Crystal & Symmetry & Case & Theory & Result \\
\hline
alpha-Ti & - & [11$\bar{2}$0]–[1$\bar{1}$00] shear strain: +1.5% & PBEsol & near-Fermi-level density of states (DOS, window half-width ≈ 0.2 eV) 1.136 states/eV per atom; average Fermi velocity 2.683 10⁵ m/s; strain energy 0.750 meV/atom; stress in shear 0.775 GPa \\
VSb$_{4}$ & C2/c, No. 15 & - & PBEsol & near-Fermi-level density of states (DOS, window half-width ≈ 0.2 eV) 0.546 states/eV per atom; near-E$_{F}$ spin polarization -11.57 %; largest single-site spin moment (m$_{max}$) 0.689 Bohr magnetons \\
PtSnTe$_{3}$S & P3m1, No. 156 & +0.5% [11$\bar{2}$0] uniaxial strain & SCAN+rVV10 & near-Fermi-level density of states (DOS, window half-width ≈ 0.2 eV) 0.428 states/eV per atom; strain energy 0.123 meV/atom; applied uniaxial stress (σ > 0 for tension) 0.313 GPa \\
ScMo5 & C2/m & at 12 GPa & OFR2 & near-Fermi-level density of states (DOS, window half-width ≈ 0.2 eV) 0.644 states/eV per atom \\
SrScNiAs$_{2}$ & I$\bar{4}$m2, No. 119 & - & SCAN+rVV10 & near-Fermi-level density of states (DOS, window half-width ≈ 0.2 eV) 0.611 states/eV per atom \\
YRh2B2C & I4/mmm & - & HSE12 & near-Fermi-level density of states (DOS, window half-width ≈ 0.2 eV) 0.198 states/eV per atom \\
Cu$_{3}$O & P$\bar{3}$1m, No. 162 & pressure: 12 GPa & r²SCAN-L & near-Fermi-level density of states (DOS, window half-width ≈ 0.2 eV) 0.216 states/eV per atom \\
Nb$_{4}$CSb$_{2}$P & P$\bar{3}$m1, No. 164 & - & PBEsol & near-Fermi-level density of states (DOS, window half-width ≈ 0.2 eV) 0.544 states/eV per atom; G$_{VRH}$ 75.31 GPa; Hill-averaged Young's modulus 195.7 GPa; C$_{11}$ 234.7 GPa; C$_{12}$ 105.7 GPa; C$_{13}$ 136.0 GPa \\